| compound | symmetry | system | method | remark | result | experiment |
|---|---|---|---|---|---|---|
| La2AuCu | Pmc21 | - | HSE06 | - | electronic DOS in a window of about ±0.2 eV centered on the Fermi energy 0.434 states/eV per atom | - |
| tetragonal CrV2CN2 | I4/mmm, No. 139 | - | PBEsol+SOC | not the ground state | electronic DOS in a window of about ±0.2 eV centered on the Fermi energy 0.820 states/eV per atom; largest local magnetic moment (spin contribution) 1.237 μ_B; max. abs. orbital moment on a single atom 0.019 μ_B | - |
| tetragonal Y2Mn3RuSi4 | P-4m2, No. 115 | - | r2SCAN | - | electronic DOS in a window of about ±0.2 eV centered on the Fermi energy 0.490 states/eV per atom; near-E_F spin polarization -17.54 %; Hill-averaged shear modulus G_H 85.11 GPa; VRH Young's modulus 210.0 GPa; C11 216.8 GPa; C12 107.0 GPa | - |
| VW2 | I4/mmm | on the lattice of VMn2 | LDA+SOC | - | electronic DOS in a window of about ±0.2 eV centered on the Fermi energy 0.400 states/eV per atom | - |
| CrPt6Tl | P4/mmm | - | LDA | - | electronic DOS in a window of about ±0.2 eV centered on the Fermi energy 1.128 states/eV per atom; near-E_F spin polarization 49.86 %; largest local magnetic moment (spin contribution) 2.193 μ_B | - |
| Co7Si | Fm-3m | - | optB86b-vdW | - | electronic DOS in a window of about ±0.2 eV centered on the Fermi energy 1.286 states/eV per atom; near-E_F spin polarization -64.85 %; largest local magnetic moment (spin contribution) 1.548 μ_B | - |
| monoclinic RuPd3Ge4 | Pm, No. 6 | - | LDA | - | electronic DOS in a window of about ±0.2 eV centered on the Fermi energy 0.372 states/eV per atom | - |
| tetragonal Rh8Cu | I4/mmm, No. 139 | at a pressure of 12 GPa | PBEsol | - | electronic DOS in a window of about ±0.2 eV centered on the Fermi energy 1.567 states/eV per atom | - |
| tetragonal Ca3Ga | P4/mmm, No. 123 | - | LDA | - | electronic DOS in a window of about ±0.2 eV centered on the Fermi energy 0.850 states/eV per atom; average Fermi velocity 3.586 10⁵ m/s; Hill-averaged shear modulus G_H 18.06 GPa; VRH Young's modulus 44.65 GPa; C11 57.77 GPa; C12 7.64 GPa | - |
| Mo2CrMn | Fm-3m | - | HSE06 | - | electronic DOS in a window of about ±0.2 eV centered on the Fermi energy 0.576 states/eV per atom; average Fermi velocity 4.218 10⁵ m/s; Hill-averaged shear modulus G_H 137.1 GPa; VRH Young's modulus 354.6 GPa; C11 482.0 GPa; C12 187.4 GPa | - |
| monoclinic ScCrMo4 | C2/m, No. 12 | - | PBEsol | - | electronic DOS in a window of about ±0.2 eV centered on the Fermi energy 0.775 states/eV per atom | - |
| tetragonal PuGa | I4/mmm, No. 139 | [110] axis strained uniaxially by +2.25% | r2SCAN | - | electronic DOS in a window of about ±0.2 eV centered on the Fermi energy 1.786 states/eV per atom; near-E_F spin polarization 78.24 %; largest local magnetic moment (spin contribution) 5.363 μ_B; energy relative to the unstrained structure 15.28 meV per atom; stress along the uniaxial loading direction (positive for tension) 1.800 GPa | - |
| Hf3V3GeSi2 | P-62m | - | LDA | - | electronic DOS in a window of about ±0.2 eV centered on the Fermi energy 1.108 states/eV per atom; near-E_F spin polarization 27.14 %; largest local magnetic moment (spin contribution) 0.288 μ_B | - |
| tetragonal dizirconium silicide | I4/mcm, No. 140 | - | r2SCAN | - | electronic DOS in a window of about ±0.2 eV centered on the Fermi energy 0.463 states/eV per atom | - |
| tetragonal HfZr4MoSi4 | P4/m, No. 83 | - | BEEF-vdW | - | electronic DOS in a window of about ±0.2 eV centered on the Fermi energy 0.499 states/eV per atom | - |
| Mn3Ir4Ga | Pmmm | -1.6% biaxial strain in the (001) plane | r2SCAN | - | electronic DOS in a window of about ±0.2 eV centered on the Fermi energy 0.702 states/eV per atom; near-E_F spin polarization 22.49 %; largest local magnetic moment (spin contribution) 3.404 μ_B | - |
| LaRuZn4 | F-43m | - | HISS+SOC | - | electronic DOS in a window of about ±0.2 eV centered on the Fermi energy 0.282 states/eV per atom | - |
| tetragonal Co4CuAl5 | P4/mmm, No. 123 | - | MS-PBEl | - | electronic DOS in a window of about ±0.2 eV centered on the Fermi energy 0.358 states/eV per atom | - |
| orthorhombic V2Cu | Fmmm, No. 69 | biaxially strained by +0.8% in the (001) plane | PBEsol | - | electronic DOS in a window of about ±0.2 eV centered on the Fermi energy 0.827 states/eV per atom; average Fermi velocity 3.309 10⁵ m/s; energy relative to the unstrained structure 1.368 meV per atom; avg. in-plane stress (+ = tension) 2.105 GPa | - |
| FePt6Ni | P4/mmm | +1% biaxial strain in the (001) plane | PBEsol | - | electronic DOS in a window of about ±0.2 eV centered on the Fermi energy 1.147 states/eV per atom; largest local magnetic moment (spin contribution) 3.147 μ_B; energy relative to the unstrained structure 2.661 meV per atom; avg. in-plane stress (+ = tension) 3.008 GPa | - |
| orthorhombic YGe3 | Cmcm, No. 63 | biaxially strained by +1% in the (100) plane | r2SCAN | - | electronic DOS in a window of about ±0.2 eV centered on the Fermi energy 0.291 states/eV per atom; energy relative to the unstrained structure 2.027 meV per atom; avg. in-plane stress (+ = tension) 1.579 GPa | - |
| perovskite-type Mn4C | Pm-3m | - | r2SCAN | - | electronic DOS in a window of about ±0.2 eV centered on the Fermi energy 0.785 states/eV per atom; near-E_F spin polarization -29.62 %; largest local magnetic moment (spin contribution) 3.929 μ_B | - |
| beta-brass (CuZn) | Pm-3m, No. 221 | - | PBEsol | - | electronic DOS in a window of about ±0.2 eV centered on the Fermi energy 0.245 states/eV per atom; average Fermi velocity 13.53 10⁵ m/s; Hill-averaged shear modulus G_H 38.23 GPa; VRH Young's modulus 104.8 GPa; C11 144.3 GPa; C12 130.9 GPa | shear modulus = 36.9 GPa (298 K, Hill average of single-crystal elastic constants, ultrasonic), C11 = 129 GPa (298 K, adiabatic), C12 = 109.7 GPa (298 K, adiabatic); CuZn (bcc): Young's modulus = 98.067 GPa (polycrystal) |
| hexagonal tantalum arsenide | P-62m, No. 189 | - | r2SCAN | - | electronic DOS in a window of about ±0.2 eV centered on the Fermi energy 0.399 states/eV per atom | - |